{"compound": "SiC", "space_group": "P63mc", "system": "interstitial O at the C core of the basal 90° Shockley partial, 4H polytype, Burgers vector 1/3⟨1-100⟩, line along ⟨11-20⟩, glide plane (0001), core structure: glide set, with the single-period reconstruction, one defect per 12.3 Å of line", "method": "DFT (r2SCAN)", "dNN(O) at the dislocation core, q = +1 [Å]": 1.74, "Löwdin charge on O at the dislocation core in charge state +1 [e]": -0.72, "distance of the lowest-energy site from the dislocation core centre, charge state +1 [Å]": 1.4, "excess Voronoi cell volume in the defect-free core at its preferred segregation site (charge state +1) [%]": -1.8}